Calculated properties

Crystal, Space group, System, Method, Remark, Result
hydroxylated hexagonal La2O3(0001) (10.0 OH/nm²), -, "I atom (bonded to 2 La of the surface; accepting 2 H bonds from O) of reacted SiH2I2 (split into H2ISi (on O) and I (on La)), areal coverage of 0.83 per square nanometer", PBEsol ΔSCF on r2SCAN+rVV10 geometries, "its lab check passed, but had no case like this; one of several forms of this termination; the surface is metastable, as it has a lower form; other products may be lower; a little less sure, as it converged slowly", "core-level I 3d5/2 binding energy (from the vacuum level of the adsorbate-free surface, calibrated to one measured line) 622.63 eV"
TaN, P-6m2, "free-standing 1.3 nm thick (0001) film, 9 atomic layers, both faces Ta-terminated, with 6.7 Cl atoms/nm² adsorbed in an ordered layer on the top face, 300 K, current along [11-20]", PBEsol on rescaled r2SCAN geometries, not checked against measurements; a slightly lower magnetic state may exist; the adsorbed atoms are so close that they probably repel and overlap, ballistic conductance per width 4.76 G₀/nm; ballistic conductance per cross-sectional area 0.286 ×10¹⁵ S/m²; ratio to the bulk's ballistic conductance per area 6.15; ratio to the bulk's conductivity (at the same constant relaxation time) 5.32
silicon-I, -, "complex formed by Se on a lattice site and B on a lattice site, charge 0, spin 1/2, about Cs symmetry, nucleus: Se with 1 B at 2.38 Å and 3 Si at 2.51 to 2.54 Å, part of the defect, 2.53 Å from the atom with the most spin", DD-PBE0 on HSE06 geometries, probably depends on the cell's size; the isotropic part lacks core polarization, isotropic ⁷⁷Se hyperfine coupling a 1462 MHz; axial ⁷⁷Se hyperfine coupling b (A∥ = a + 2b) 1.84 MHz
Sc(cyclo[C(CH2)CHCHCHCH])(MeCp)2 adsorbed on Sc/Si-terminated ScSi(010) (axes c < a < b), -, -, rev-vdW-DF2, "an adsorbate's ring lies on the surface, and has nearly left its metal", net Bader charge on the adsorbate -1.21 e; work function change on adsorption (one adsorbate per 1.6 nm²) -0.07 eV; highest harmonic wavenumber of the adsorbate 3155 cm-1
TiRu, Pm-3m, "La impurity, element-rich limits at μ_i = μ_i(pure element) or where a vacancy formation energy reaches zero, other compounds neglected", r²SCAN, this method missed its lab check; may not be converged with the cell's size; this route is in doubt, "equilibrium activation energy of diffusion by Ru vacancies, from its most stable site (Ru-rich) 9.89 eV; equilibrium activation energy of diffusion by Ru vacancies, from its most stable site (Ti-rich) 4.80 eV"
"Si3N4 (amorphous, surface NH2: 4.3 nm⁻², surface NH: 4.3 nm⁻²)", -, "etch step (*N)2(*NH)Si(NH2) + HF(g) + H2O(g) → (*N)(*NH)SiF(NH2) + *NH + H2O(g) (HF breaking the Si-N back bond (to *N), with H2O as the proton's relay), reacting Si initially has N nearest neighbors at 1.71, 1.71, 1.81 and 1.85 Å and loses its bond to the one at 1.81 Å, 1.16 nm² cell", r2SCAN+rVV10, "one patch of a glass that a learned potential made; one site of one small amorphous model; the surface is metastable, as it has a lower form", "highest occupied level of the slab (before the step, relative to vacuum) -4.52 eV; lowest unoccupied level of the slab (before the step, relative to vacuum) -0.78 eV"
gas-phase reaction SiCl(CH3)3 + HI → SiClI(CH3)2 + CH4, -, -, r2SCAN-D4//ωB97X-D3(BJ), -, reaction enthalpy at 298 K -83.2 kJ/mol
amorphous SiO2 between Mo(110) electrodes with 1.8 more O per nm², -, "La on Si's site (3.9 Å into the amorphous SiO2 from the electrode's outer plane; nearest its centre are La at 0.0 Å, O at 2.2 Å and O at 2.2 Å) in a stack", PBEsol on r2SCAN geometries, "atoms' shifts narrowly missed their lab check; one small model of the interface; the stack has a lower, rebuilt form; includes a wider rearrangement of the stack; atoms move off their sites", "initial-state O 1s binding-energy shift caused by the defect (one atom 2.2 Å from the defect's centre, the lower in value of 2 sorts there) -1.77 eV; initial-state O 1s binding-energy shift caused by the defect (one atom 2.2 Å from the defect's centre, the higher in value of 2 sorts there) -1.64 eV; initial-state O 1s binding-energy shift caused by the defect (one atom 2.3 Å from the defect's centre) -1.63 eV; initial-state O 1s binding-energy shift caused by the defect (mean over 2 atoms 2.7 Å from the defect's centre) 0.35 eV; initial-state O 1s binding-energy shift caused by the defect (one atom 3.0 Å from the defect's centre) 0.41 eV; initial-state Si 2p binding-energy shift caused by the defect (one atom 3.1 Å from the defect's centre) -0.97 eV"